Formula  Space group  Functional  Remark  Computed band gap [eV]  measured
CoF3  I4/mcm  HSE06 hybrid DFT  -  4.08  -
SrAs2O6  P-31m  HSE06 hybrid DFT  -  5.73  -
Cs3KCdSe3  P31c  HSE06 hybrid DFT  -  2.70  -
AlGe2O5(OH)  Pmn21  r2SCAN meta-GGA  -  2.89  -
Cs2KCrCl6  Fm-3m  r²SCAN+U+rVV10  -  3.20  -
rutile germanium(IV) oxide  -  HSE06 hybrid DFT  -  3.82  band gap = 4.6 eV (rutile)
PtTi2O6  P-31m  r²SCAN+rVV10  -  2.29  -
zinc-blende CdTe  F-43m  HSEsol  -  1.51  band gap = 1.5 eV (bulk)
KLiB2O3F2  R32  HSE06 hybrid DFT  -  7.89  -
Li2Mg2W2O9  P-3c1  r2SCAN meta-GGA  -  3.58  -
BiFeO4  I41md  r²SCAN+U  -  0.21  -
LaRh3Pt2  P6/mmm  r2SCAN meta-GGA  -  0.00  -
Er2Be6O9  C2  DFT (PBE)  4f levels left out  1.82  -
Mn3Si2O5(OH)4  P31m  r²SCAN+U+rVV10  -  2.11  -
PaO2F  P-3m1  HSE06 hybrid DFT  -  4.97  -
AgBiSBr2  Cmcm  optB86b-vdW  -  0.52  -